Computed values

ZrO2:Sr (Pca2₁, 3.12% cation-site substitution, 1.56% of O sites vacant for charge balance), (111) film, equibiaxial strain +2%, one SQS realization, cell contents Zr31SrO63; r2SCAN+rVV10 (remark: not checked against measurements); one third of the trace of the static dielectric tensor at fixed strain: 28.0; out-of-plane static dielectric constant at fixed strain: 27.2; tr(ε∞)/3: 4.98; static dielectric constant along the long a axis at fixed strain: 22.9; constant-strain static dielectric constant, b-axis component: 29.3; clamped static relative permittivity along the polar axis c: 31.7
Ba-alloyed SrTiO3 perovskite with 1 Ba on the Sr sublattice per 4 formula units, (001) film at -1% biaxial strain, space group Cmm2, pseudocubic axes a ≤ b, single domain at 0 K and fixed strain; DFT-LDA (remark: the same calculation in r2SCAN+rVV10 missed its lab check; for one orientation of the dopants; the cell is polar, so this may be a frozen ferroelectric's response; omits the quantum motion that keeps real SrTiO3 non-polar); ⟨εs⟩: 182; static εr perpendicular to the film surface: 108; zero-frequency relative permittivity along a: 192; static permittivity εb: 248; εc(0): 108
tetragonal (P42/nmc) Hf0.5Zr0.5O2 co-doped with 9.38 at.% Ga and 9.38 at.% V (cation basis), fully relaxed Hf13Zr13Ga3V3O64 supercell, one special quasi-random structure; HSE06 hybrid DFT (remark: the same calculation in r2SCAN+rVV10 missed its lab check; the tetragonal cell is distorted, and is tetragonal only on average); one third of the trace of the static dielectric tensor at fixed strain: 27.1; lowest principal static dielectric constant at constant strain: 17.8; intermediate principal clamped static permittivity ε^S: 27.4; highest principal component of the static clamped-strain permittivity: 36.2
Hf0.5Zr0.5O2:Mg (Pca2₁, 3.12% cation-site substitution, 1.56% of O sites vacant for charge balance), (001) film, equibiaxial strain -1%, one SQS realization, cell contents Zr16Hf15MgO63; DFT-LDA (remark: not checked against measurements); one third of the trace of the static dielectric tensor at fixed strain: 22.2; out-of-plane static dielectric constant at fixed strain: 23.9; tr(ε∞)/3: 5.26; static dielectric constant along the long a axis at fixed strain: 19.3; constant-strain static dielectric constant, b-axis component: 23.5; clamped static relative permittivity along the polar axis c: 23.9
Ba-alloyed SrTiO3 perovskite with 3 Ba on the Sr sublattice per 4 formula units, lowest arrangement found, (111) film at -2% biaxial strain, space group Pm, pseudocubic axes a ≤ b ≤ c, single domain at 0 K and fixed strain; DFT-LDA (remark: the same calculation in r2SCAN+rVV10 missed its lab check; functionals disagree over twofold along one direction; functionals disagree on how polar it is; for one orientation of the dopants; the cell is polar, so this may be a frozen ferroelectric's response; omits the quantum motion that keeps real SrTiO3 non-polar); ⟨εs⟩: 283; static εr perpendicular to the film surface: 335; zero-frequency relative permittivity along a: 307; static permittivity εb: 272; εc(0): 272
tetragonal P42/nmc HfO2 with Si substituting 6.25% of the cations, polar-phase (001) in-plane lattice, ε∥ = 0%, this phase in its lowest-energy epitaxial orientation, single quasirandom Hf30Si2O64 supercell; r2SCAN+rVV10 (remark: this method missed its lab check; the tetragonal cell is distorted, and is tetragonal only on average); one third of the trace of the static dielectric tensor at fixed strain: 28.0; clamped static out-of-plane κ for a fourfold axis lying in the film plane: 32.4; lowest principal static dielectric constant at constant strain: 18.5; intermediate principal clamped static permittivity ε^S: 31.0; highest principal component of the static clamped-strain permittivity: 34.6
tetragonal (P42/nmc) HfO2 co-doped with 6.25 at.% Lu and 6.25 at.% Ta (cation basis), fully relaxed Hf28Lu2Ta2O64 supercell, one special quasi-random structure; r2SCAN meta-GGA (remark: the same calculation in r2SCAN+rVV10 missed its lab check; the tetragonal cell is distorted, and is tetragonal only on average; functionals disagree widely); one third of the trace of the static dielectric tensor at fixed strain: 67.0; lowest principal static dielectric constant at constant strain: 19.7; intermediate principal clamped static permittivity ε^S: 61.3; highest principal component of the static clamped-strain permittivity: 119.8
rutile cell of 16 TiO2 formula units with 2 Ti replaced with Al and 1 O atom removed, lowest-energy configuration found, (100) film under +2% biaxial strain, space group P1, ideal rutile axes, single domain, 0 K, constant strain; DFT (PBEsol) (remark: the same calculation in r2SCAN+rVV10 missed its lab check; the rutile cell can't hold a distortion that may lower it; the cell is polar, so this may be a frozen ferroelectric's response; undoped rutile TiO2 comes out much too soft); ⟨εs⟩: 87.6; static εr perpendicular to the film surface: 76.7; zero-frequency relative permittivity along a: 76.9; static permittivity εb: 95.9; εc(0): 90.1
Hf0.5Zr0.5O2:La (Pca2₁, 18.8% cation-site substitution, 4.69% of O sites vacant for charge balance), fully relaxed Hf13Zr13La6O61 supercell, one special quasi-random structure; DFT-LDA; one third of the trace of the static dielectric tensor at fixed strain: 25.0; static dielectric constant along the long a axis at fixed strain: 24.2; constant-strain static dielectric constant, b-axis component: 25.2; clamped static relative permittivity along the polar axis c: 25.7
polar orthorhombic (Pca21) Hf0.5Zr0.5O2 with Er on 6.25% of the cation sites and compensating vacancies on 1.56% of the O sites, (111) film at -2% biaxial strain, one quasi-random Hf15Zr15Er2O63 cell; DFT (PBEsol) (remark: not checked against measurements); one third of the trace of the static dielectric tensor at fixed strain: 23.2; out-of-plane static dielectric constant at fixed strain: 23.9; tr(ε∞)/3: 5.26; static dielectric constant along the long a axis at fixed strain: 20.0; constant-strain static dielectric constant, b-axis component: 24.5; clamped static relative permittivity along the polar axis c: 25.0
P21/c Hf0.5Zr0.5O2 with 6.25% of the cations replaced by Sr, charge-balanced by O vacancies at 3.12% site concentration, polar-phase (001) in-plane lattice, ε∥ = 0%, this phase in its lowest-energy epitaxial orientation, single quasirandom Hf15Zr15Sr2O62 supercell; DFT (PBEsol) (remark: not checked against measurements); one third of the trace of the static dielectric tensor at fixed strain: 19.5; static permittivity normal to the film at fixed strain, with its long axis along the film's normal and its twofold axis in the film's plane: 16.6; tr(ε∞)/3: 5.03; lowest principal static dielectric constant at constant strain: 16.3; intermediate principal clamped static permittivity ε^S: 21.0; highest principal component of the static clamped-strain permittivity: 21.1
Sr3Ti2O7 in the Ruddlesden-Popper structure with potassium on strontium sites and tantalum on titanium sites (2 K and 2 Ta in 2 formula units), lowest arrangement found, stress-free, space group C2, the ideal Ruddlesden-Popper cell's axes a ≤ b, single domain at 0 K and fixed strain; r2SCAN+rVV10 with PBEsol's Born charges and ε∞ (remark: this method missed its lab check); ⟨εs⟩: 59.8; zero-frequency relative permittivity along a: 82.0; static permittivity εb: 82.5; εc(0): 14.8
a (001) superlattice of rutile TiO2 and SiO2, 1 and 1 cation planes in turn, stress-free, space group Cmmm, the ideal rutile cell's axes a ≤ b, single domain at 0 K and fixed strain; DFT-LDA (remark: the same calculation in r2SCAN+rVV10 missed its lab check; functionals disagree over twofold along one direction; undoped rutile TiO2 comes out much too soft); ⟨εs⟩: 85.4; out-of-plane static dielectric constant: 206; zero-frequency relative permittivity along a: 25.0; static permittivity εb: 25.0; εc(0): 206
monoclinic (P21/c) HfO2 with Y on 12.5% of the cation sites and Ta on 12.5% of the cation sites, stress-free, one quasi-random Hf24Y4Ta4O64 cell; DFT-LDA; one third of the trace of the static dielectric tensor at fixed strain: 18.4; lowest principal static dielectric constant at constant strain: 14.8; intermediate principal clamped static permittivity ε^S: 19.1; highest principal component of the static clamped-strain permittivity: 21.2
polar Pca2₁ phase of ZrO2 with 12.5 cat.% Ce, fully relaxed Zr28Ce4O64 supercell, one special quasi-random structure; r2SCAN meta-GGA; one third of the trace of the static dielectric tensor at fixed strain: 28.8; static dielectric constant along the long a axis at fixed strain: 23.9; constant-strain static dielectric constant, b-axis component: 30.1; clamped static relative permittivity along the polar axis c: 32.4
P42/nmc tetragonal Hf0.5Zr0.5O2, Sr on 3.12% of cation sites, compensating O vacancies on 1.56% of O sites, polar-phase (001) in-plane lattice, ε∥ = -1%, this phase in its lowest-energy epitaxial orientation, single quasirandom Zr16Hf15SrO63 supercell; DFT (PBEsol) (remark: the same calculation in r2SCAN+rVV10 missed its lab check; linear only in small fields); one third of the trace of the static dielectric tensor at fixed strain: 62.7; clamped static out-of-plane κ for a fourfold axis lying in the film plane: 89.7; lowest principal static dielectric constant at constant strain: 21.8; intermediate principal clamped static permittivity ε^S: 69.2; highest principal component of the static clamped-strain permittivity: 97.0